First-principles data

We ran HISS on an ordered InP0.5As0.5(100) slab in Pmn21, orthorhombic (10.6 Å thick film) and found that its calculated direct gap E_g,dir is 1.790 eV. We ran DFT-r2SCAN on an ordered PbSnSe0.5Te1.5(100) slab in C2/m, monoclinic (21.8 Å thick film) and found that its calculated direct gap E_g,dir is 0.586 eV. When an ordered In0.5Ga0.5P(11-20) slab in P3m1, trigonal (6.0 Å thick film) is calculated with HSE06@PBE, the calculated direct gap E_g,dir is 2.091 eV. As measured, bulk In0.5Ga0.5P (alloy, F-43m) has a band gap of 1.9 eV (298 K, direct, random alloy (disordered Ga/In)). When a SrSbO2Cl(010) slab in P21/m, monoclinic (8.3 Å thick film) is calculated with DFT-HSE06, the calculated direct gap E_g,dir is 4.283 eV.